Simulation summary

Calculations on Ti2TaV3C4 in C2 with HSE06 yield an average volume per atom of 11.3 Å³ per atom. With PBEsol, we obtain for La3AuCu2 in P4/mmm an average volume per atom of 24.0 Å³ per atom. With HISS, we obtain for HgPb2STe2 in Imm2, orthorhombic an average volume per atom of 30.8 Å³ per atom. Calculations on HfZrC in P3m1 with LDA yield an average volume per atom of 16.1 Å³ per atom.